PBE predicts that Ir3Ni5Ge2Si6 [Pm] (-1% biaxial strain in the (001) plane) has a length of lattice vector a of 5.237 Å, a length of lattice vector b of 3.447 Å, a c lattice constant of 11.95 Å, a density ρ of 9.112 g/cm³, a mean NN distance of 2.341 Å and a shortest Ni–neighbor distance in the first coordination shell of 2.277 Å.
PBE+D3(BJ) gives a freestanding sheet of BiSb3Te6 (biaxial strain ε∥ = +0.5%) a valence band maximum below the vacuum level of 5.1 eV.